Computed values

Within DFT (r2SCAN), Au2SiP2 [Cmcm] is found to have a longest center-to-vertex distance in the P coordination polyhedron of 2.323 Å.